Pd₃S (space group #63), conduction electrons
functional: r²SCAN + SOC
remark: The undoped crystal's own electrons and holes change the coefficient by 10 μV/K or more up to 10²¹ per cm³ at 300 K, up to 10²¹ at 600 K and up to 10²¹ at 900 K, and the second set's often at heavier doping and lower temperature too. Those values, of which some even have their sign reversed, hang on the overlap, and on giving electrons and holes the same relaxation time. r2SCAN can close a real gap. HSE06 gives these bands no gap
Seebeck coefficient at 900 K (doping 1e+18 per cm³): -14 μV/K
Seebeck coefficient at 900 K (doping 1e+19 per cm³): -14 μV/K
Seebeck coefficient at 900 K (doping 1e+20 per cm³): -15 μV/K
Seebeck coefficient at 900 K (doping 1e+21 per cm³): -23 μV/K

LaV3O9 (space group C2221), electrons
functional: r²SCAN + SOC
remark: The electrons are so heavy that they may hop rather than move in bands, which the calculation assumes
Seebeck coefficient at 900 K (doping 1e+18 per cm³): -806 μV/K
Seebeck coefficient at 900 K (doping 1e+19 per cm³): -607 μV/K
Seebeck coefficient at 900 K (doping 1e+20 per cm³): -409 μV/K
Seebeck coefficient at 900 K (doping 1e+21 per cm³): -213 μV/K

W₃MoSe₈ (space group #187), hole carriers
functional: HSE06 + SOC
Seebeck coefficient at 900 K (doping 1e+18 per cm³): 656 μV/K
Seebeck coefficient at 900 K (doping 1e+19 per cm³): 463 μV/K
Seebeck coefficient at 900 K (doping 1e+20 per cm³): 266 μV/K
Seebeck coefficient at 900 K (doping 1e+21 per cm³): 92 μV/K

BeSe (beryllium selenide) (space group #136), conduction electrons
functional: r²SCAN + SOC
Seebeck coefficient at 900 K (doping 1e+18 per cm³): -598 μV/K
Seebeck coefficient at 900 K (doping 1e+19 per cm³): -400 μV/K
Seebeck coefficient at 900 K (doping 1e+20 per cm³): -212 μV/K
Seebeck coefficient at 900 K (doping 1e+21 per cm³): -93 μV/K

ZnC₂O₄ (zinc(II) oxalate) (space group #14), hole carriers
functional: r²SCAN + SOC
Seebeck coefficient at 900 K (doping 1e+18 per cm³): 804 μV/K
Seebeck coefficient at 900 K (doping 1e+19 per cm³): 605 μV/K
Seebeck coefficient at 900 K (doping 1e+20 per cm³): 407 μV/K
Seebeck coefficient at 900 K (doping 1e+21 per cm³): 209 μV/K

LaMoO₅ (space group #14), hole carriers
functional: HSE06 + SOC
remark: The holes are so heavy that they may hop rather than move in bands, which the calculation assumes
Seebeck coefficient at 900 K (doping 1e+18 per cm³): 782 μV/K
Seebeck coefficient at 900 K (doping 1e+19 per cm³): 584 μV/K
Seebeck coefficient at 900 K (doping 1e+20 per cm³): 384 μV/K
Seebeck coefficient at 900 K (doping 1e+21 per cm³): 176 μV/K

AgAlGeTe₄ (space group #82), conduction electrons
functional: HSE06 + SOC
Seebeck coefficient at 900 K (doping 1e+18 per cm³): -501 μV/K
Seebeck coefficient at 900 K (doping 1e+19 per cm³): -336 μV/K
Seebeck coefficient at 900 K (doping 1e+20 per cm³): -160 μV/K
Seebeck coefficient at 900 K (doping 1e+21 per cm³): -80 μV/K

Al2SnO4 (space group Ama2), holes
functional: HSE06 + SOC
Seebeck coefficient at 900 K (doping 1e+18 per cm³): 821 μV/K
Seebeck coefficient at 900 K (doping 1e+19 per cm³): 623 μV/K
Seebeck coefficient at 900 K (doping 1e+20 per cm³): 424 μV/K
Seebeck coefficient at 900 K (doping 1e+21 per cm³): 227 μV/K

NbOI₃ (niobium oxide triiodide) (space group #5), conduction electrons
functional: r²SCAN + SOC
remark: The undoped crystal's own electrons and holes change the coefficient by 10 μV/K or more up to 10¹⁸ per cm³ at 600 K and up to 10¹⁹ at 900 K, and the second set's often at heavier doping and lower temperature too. Those values, of which some even have their sign reversed, hang on the gap, and on giving electrons and holes the same relaxation time. r2SCAN usually makes a gap too narrow. HSE06 gives these bands a gap of 1.42 eV
Seebeck coefficient at 900 K (doping 1e+18 per cm³): 368 μV/K
Seebeck coefficient at 900 K (doping 1e+19 per cm³): -287 μV/K
Seebeck coefficient at 900 K (doping 1e+20 per cm³): -365 μV/K
Seebeck coefficient at 900 K (doping 1e+21 per cm³): -167 μV/K

PbZrO₃ (lead zirconium oxide) (space group #99), conduction electrons
functional: r²SCAN + SOC
Seebeck coefficient at 900 K (doping 1e+18 per cm³): -514 μV/K
Seebeck coefficient at 900 K (doping 1e+19 per cm³): -318 μV/K
Seebeck coefficient at 900 K (doping 1e+20 per cm³): -140 μV/K

La₂BiInO₇ (space group #74), hole carriers
functional: HSE06 + SOC
Seebeck coefficient at 900 K (doping 1e+18 per cm³): 692 μV/K
Seebeck coefficient at 900 K (doping 1e+19 per cm³): 494 μV/K
Seebeck coefficient at 900 K (doping 1e+20 per cm³): 298 μV/K
Seebeck coefficient at 900 K (doping 1e+21 per cm³): 114 μV/K

HgCdO₂ (space group #166), conduction electrons
functional: r²SCAN + SOC
remark: The undoped crystal's own electrons and holes change the coefficient by 10 μV/K or more up to 10¹⁸ per cm³ at 900 K, and the second set's often at heavier doping and lower temperature too. Those values hang on the gap, and on giving electrons and holes the same relaxation time. r2SCAN usually makes a gap too narrow. HSE06 gives these bands a gap of 1.96 eV
Seebeck coefficient at 900 K (doping 1e+18 per cm³): -426 μV/K
Seebeck coefficient at 900 K (doping 1e+19 per cm³): -312 μV/K
Seebeck coefficient at 900 K (doping 1e+20 per cm³): -137 μV/K

BaAgAuSiTe₄ (space group #5), hole carriers
functional: HSE06 + SOC
Seebeck coefficient at 900 K (doping 1e+18 per cm³): 98 μV/K
Seebeck coefficient at 900 K (doping 1e+19 per cm³): 280 μV/K
Seebeck coefficient at 900 K (doping 1e+20 per cm³): 144 μV/K

InAl₂P₃ (space group #9), hole carriers
functional: HSE06 + SOC
Seebeck coefficient at 900 K (doping 1e+18 per cm³): 719 μV/K
Seebeck coefficient at 900 K (doping 1e+19 per cm³): 520 μV/K
Seebeck coefficient at 900 K (doping 1e+20 per cm³): 325 μV/K
Seebeck coefficient at 900 K (doping 1e+21 per cm³): 142 μV/K

YScF₆ (space group #225), conduction electrons
functional: r²SCAN + SOC
Seebeck coefficient at 900 K (doping 1e+18 per cm³): -851 μV/K
Seebeck coefficient at 900 K (doping 1e+19 per cm³): -653 μV/K
Seebeck coefficient at 900 K (doping 1e+20 per cm³): -454 μV/K
Seebeck coefficient at 900 K (doping 1e+21 per cm³): -255 μV/K

chalcopyrite copper gallium disulfide (space group #122), hole carriers
functional: HSE06 + SOC
Seebeck coefficient at 900 K (doping 1e+18 per cm³): 738 μV/K
Seebeck coefficient at 900 K (doping 1e+19 per cm³): 540 μV/K
Seebeck coefficient at 900 K (doping 1e+20 per cm³): 345 μV/K
Seebeck coefficient at 900 K (doping 1e+21 per cm³): 168 μV/K